DFT results

HgMnF5 [C2/c] | r2SCAN+U+rVV10 | cell volume per atom 13.9 Å³ per atom